β-Si3N4(0001) functionalized with NH2 at 6.0/nm² and NH at 6.0/nm², gain peak (mostly the scissor of NH2 bonded to Hf) in the infrared difference spectrum (after less before, reacting groups only, field normal to the surface, 20 cm-1 line width) of the step N-H* + N-Hf(NH2)3* → (N)2Hf(NH2)2* + NH3 (earlier: HfCl4 binds at N-H and loses Cl as HCl, then NH3 replaces the grafted group's Cl with NH2, releasing HCl (three times)), A_cell = 1.5 nm²; r2SCAN+rVV10 (remark: such values missed their lab check in r2SCAN+rVV10; the product may have lower forms); vibrational frequency in the harmonic approximation: 1537 cm^-1
(101) surface of α-cristobalite SiO2 with 4.9 Q³ silanols/nm², band of the bend of OH bonded to Si (mixed with the motion of the slab's own bonds; one mode per cell) at the reacting site before the step O-HfCl3* + H2 → O-HfHCl2* + HCl (earlier: HfCl4 binds at O-H and loses Cl as HCl), A_cell = 1.6 nm²; PBEsol (remark: such values missed their lab check in r2SCAN+rVV10; less sure, as it couples to atoms that were held); vibrational frequency in the harmonic approximation: 837 cm^-1